Crystal  Symmetry  Functional  Result
BiInS2  P21/c  HSE06  calculated smallest direct band-gap energy E_g,dir 1.45 eV; theoretical density 5.87 g cm⁻³; energy relative to the most stable decomposition products 112 meV/atom
trigonal Ga1 Si1 Te1  P3̄m1, #164  HSE06  calculated smallest direct band-gap energy E_g,dir 2.00 eV; calculated SOC-corrected band gap 1.62 eV